Computed values

## amorphous InGaZnO4 (cooled at 3 K/ps), Zn atom (neighbours O at 1.94, 1.96 and 2.07 Å; H at 1.62 Å; nearest metal Zn at 2.67 Å; 1.62 Å from the defect) at interstitial H (charge -1; as H on metal; nearest metals Zn at 1.6 Å, Zn at 1.7 Å, Ga at 2.7 Å, In at 2.9 Å and In at 3.3 Å)
r2SCAN ΔSCF results
remark: not checked against measurements; a learned potential made the glass; usually not the lowest form at this charge; without the cell's charged background, about 0.2 eV higher per unit of positive charge
Zn 2p core-level shift (CLS) from the mean Zn binding energy in the pristine film: 0.14 eV

## F on O's site in amorphous In-Ga oxide (In:Ga = 1:5), at an O site originally bonded to Ga at 1.91 Å, Ga at 2.06 Å, Ga at 2.07 Å, In at 2.33 Å
hybrid DFT (HSE06) results
remark: a learned potential made the glass; not checked against measurements; one site in one model
(+1/−1) transition level below the conduction band: -0.66 eV

## the reaction CH2CCHCH* + O* → CHCHCCH* + OH* on Ru(10-15)
RPBE//rev-vdW-DF2 results
remark: not checked against measurements
reaction energy with each species adsorbed separately: 0.14 eV

## wurtzite-type AlN with magnesium substituted on 25% and titanium on 25% of the cation sites, stress-free, one quasi-random Al24Mg12Ti12N48 cell, single domain
r2SCAN+rVV10 results
remark: not checked against measurements
C11: 302 GPa
C12: 138 GPa
C13: 125 GPa
C33: 209 GPa
C44: 96 GPa

## amorphous Al$_2$O$_3$ with 7.2 OH/nm², reaction O-[C3H7Cl2Si]* + MoO2Cl2 → O-MoOCl2(O[C3H7Cl2Si])* at a full inhibitor layer of trichloro(propyl)silane (bound by Si(nPr)Cl3 + H* → SiC3H7Cl2* + HCl; 2.7 per nm²), less one molecule per cell,, 1.11 nm² cell, gas at 10 Pa
transition-state theory on ωB97M-V//r2SCAN+rVV10 results
remark: not checked against measurements; from a constrained structure, not a true saddle; one patch of a glass that a learned potential made; the slab has a lower form; with estimated vibrations
lg(k/s⁻¹) for the reaction starting from the adsorbed state, 400 °C: 5.2

## bilayer of α-In2Se3-type Ga2Se3 (fourfold side down) in AbBcA BaAcB stacking, sites lettered from the bottom, anions in capitals
HSE06-D3(BJ) on r2SCAN+rVV10 geometries results
remark: not checked against measurements
electrostatic potential of the top vacuum region relative to the bottom one: -2593.1 mV

## Ti_5/α-cristobalite SiO$_2$(101), F coverage 4.9 per nm², lowest form found, unreacted with the surface
DFT (PBEsol) results
remark: the same calculation in r2SCAN+rVV10 missed its lab check; rests on an intact structure that is metastable against reacting with the surface; a cluster changed between flat and heaped in this method; its magnetic state differs between methods; the flat form isn't level
binding energy per atom relative to isolated adatoms (positive = bound): 3.35 eV
formation energy per atom with respect to bulk metal: 2.24 eV
cohesive energy per atom of the adsorbed cluster, including its bonding to the surface, vs. free atoms (positive = bound): 3.58 eV
E$_{frag}$ (3 + 2 atoms, fragments adsorbed): 3.52 eV

## amorphous 2:2:1 indium-gallium-zinc oxide, O atom (bonded to 3 In and 1 Ga; 3.41 Å from the defect) at interstitial H (charge -1; as H on metal; nearest metals In at 1.9 Å, In at 1.9 Å, Zn at 3.0 Å, Ga at 3.3 Å and In at 3.4 Å)
DFT (r2SCAN) results
remark: not checked against measurements; a learned potential made the glass; usually not the lowest form at this charge; without the cell's charged background, about 0.2 eV higher per unit of positive charge; with the core hole its sign may differ
initial-state oxygen 1s core-electron binding energy minus its mean value in the film without defects: -0.17 eV
defect-induced initial-state shift in the O 1s binding energy of the same atom: 0.04 eV

## gaseous W(O)H, name: hydridooxotungsten
ωB97M-V//ωB97X-D3(BJ) results
remark: the doublet is spin-contaminated, so the true gap may differ much
doublet–quartet electronic energy gap (E$_D$ − E$_Q$): 0.28 eV

## dissociative electron attachment to gas-phase TeCl$_2$ yielding TeCl⁻ + Cl
ωB97M-V//ωB97X-D3(BJ) results
remark: not checked against measurements
thermochemical threshold E$_{th}$(0 K): 0.21 eV

## gas-phase reaction Cr(CO)5(NCMe) → Cr(CO)5 + MeCN, NCMe: acetonitrile
r2SCAN-D4//PBE0-D3(BJ) results
remark: this method missed its lab check
BDE_298: 133.3 kJ mol⁻¹

## clean (100) surface of germanium with p(2×2) ordering of buckled dimers, surface Ge atom (bonded to 3 Ge, and to In of the adsorbate; 0.3 Å below the adsorbate-free surface's top heavy atom) beside reacted InMe3 (split into C2H6In (on Ge) and CH3 (on Ge)), coverage 0.78 per nm²
r2SCAN ΔSCF on r2SCAN+rVV10 geometries results
remark: its lab check passed, but had no case like this; a 3p hole stands in for the 3d one; other products may be lower
E$_B$(Ge 3d5/2) (adsorbate-free surface E$_{vac}$ = 0, calibrated to one experimental line): 33.63 eV
Ge 3d5/2 chemical shift referenced to the substrate's own Ge 3d5/2 line: -0.17 eV
Ge 3d5/2 core-level shift excluding final-state screening, relative to the same line of the substrate: -0.17 eV
screening component of the substrate-referenced germanium 3d5/2 binding-energy shift: 0.00 eV

## the aqueous cleavage of the Si-H bond of SiF3-H by HF2⁻, 3 further explicit waters, etchant at 1 mol/L, associative path
ωB97M-V/SMD//B3LYP-D4 results
remark: this method missed its lab check; rough, as its top isn't a saddle
overall free-energy barrier ΔG‡ (25 °C, largest climb from the reactants or any earlier minimum): 29.6 kJ mol⁻¹
log10(k$_{Eyring}$/s⁻¹) per bond at 25 °C with 1 mol/L etchant: 7.6

## Cu(111) with one top-layer Cu atom replaced by Ta
rev-vdW-DF2 results
remark: this method missed its lab check on pure metals
substitution energy of Ta for Cu relative to bulk Ta and bulk Cu: 1.64 eV
segregation energy relative to the equivalent site 4.1 Å below the surface (negative if this site is favored): 0.44 eV

## gas-phase dissociation Mo(iPrCp)H → Mo(iPrCp) + H
ωB97M-V//ωB97X-D3(BJ) results
remark: not checked against measurements; a ground state's spin is unsure
D_0: 3.20 eV

## Mg + V system (two neutral atoms in free space), lowest electronic state found, relative to the separate atoms
scalar-relativistic CCSD(T) results
remark: not checked against measurements; less sure, as one determinant describes the pair poorly
interaction potential at an internuclear distance of 0.8 Å: 148.6 eV
interaction potential at an internuclear distance of 1.3 Å: 19.12 eV
interaction potential at an internuclear distance of 1.4 Å: 13.44 eV

## Re (P63/mmc), H trapped at a vacancy, H next to 3 Re
DFT (r2SCAN) results
remark: rough, from a coarse k-mesh
relaxation volume: -3.1 Å³

## amorphous TiO2, reaction Ti-O + H2O → Ti-OH + H-O of one molecule with one Ti-O bond, at one 2.02 Å bond picked as typical, with the attacked Ti bonded to 6 O, and the leaving O to 3 Ti at angles of 101° and 138° to the bond, with the molecule beside it, before it reacts
r2SCAN+rVV10 results
remark: a learned potential made the glass; other bonds change too
distance between the attacked Ti and the leaving O: 2.11 Å
r(Ti_attacked–O_molecule): 2.63 Å
O(molecule)–H(transferred) distance: 1.04 Å
distance between the leaving-group oxygen and the transferring hydrogen: 3.24 Å

## [VO(H$_2$O$_2$)(O$_2$)$_2$]⁻ anion in water, roughly pentagonal pyramidal, singlet, ligand bound by 4 O and 1 OH, protonated at O and coordinated O; ligand, in any protonation state: peroxide
B3LYP-D4/C-PCM with no outer waters results
shortest vanadium–ligand oxygen bond distance: 1.840 Å
longest bond length from V to the ligand's O: 1.873 Å
bond length from V to the ligand's OH: 2.155 Å
bond length R(V–O$_{oxo}$): 1.606 Å

## single Ru-for-Ir substitution 0.8 Å under the terminating Si plane of IrSi(011), axes b < a < c
BEEF-vdW on rescaled rev-vdW-DF2 geometries results
remark: the same calculation in rev-vdW-DF2 missed its lab check on pure metals
substitution energy of Ru for Ir relative to bulk Ru and bulk Ir: 0.43 eV
segregation energy relative to the equivalent site 3.5 Å below the surface (negative if this site is favored): 0.12 eV

## gas-phase dissociative electron attachment e⁻ + TiCl(OMe)2 → Ti(OMe)2⁻ + Cl
PBE0-D3(BJ)//ωB97X-D3(BJ) results
remark: not checked against measurements
thermochemical threshold E$_{th}$(0 K): 4.48 eV

## ordered Hf$_{0.5}$Zr$_{0.5}$O$_2$ (#7), $\mathrm{Al_{Hf}}$, polar orthorhombic phase, Hf and Zr in alternate (001) planes, charge 0, spin 1/2, about C1 symmetry, nucleus: O with 1 Hf at 2.02 Å and 2 Zr at 2.02 to 2.12 Å, 2.81 Å from the atom with the most spin
PBEsol on HSE06 geometries results
remark: a lower, rearranged state exists
isotropic ¹⁷O HFCC: -1.50 MHz
uniaxial hyperfine constant b of the oxygen-17 nucleus (A∥ = a + 2b): -3.21 MHz
oxygen-17 quadrupole coupling constant (QCC): -0.96 MHz
Voronoi spin population of the atom: 0.019 electrons

## the gas-phase reaction W(NMe2)5 → W(NMe2)4 + NMe2
ωB97M(2)//PBE0-D3(BJ) results
remark: not checked against measurements
BDE_298: 206.2 kJ mol⁻¹

## SiO$_2$ etching in water (cluster Si(OH)$_2$F-OSiH$_3$, Si-O bond broken by 2 HF), 3 further explicit waters, etchant at 1 mol/L, its parts already together, an alternative to the lowest path found, associative path
LC-ωPBE-D3(BJ)/SMD//B3LYP-D4 results
remark: this method missed its lab check
overall free-energy barrier ΔG‡ (25 °C, largest climb from the reactants or any earlier minimum): 55.3 kJ mol⁻¹